[CHGNet 0.3.0 (machine-learned potential)] Hf3TiO8 (Immm) (remark: doubtful: the cell and its end members may not have kept one structure): ΔH_mix relative to TiO2 (P42/mnm) and HfO2 (P42/mnm) = 11.62 meV/atom